As1 Cs1 O4 Pb1 in Pnma, #62
functional: HSEsol
net moment: 0.00 μB per atom

Br4 Cs1 In1 in I4$_{1}$/a, #88
functional: PBE
energy of formation: -1.22 eV per atom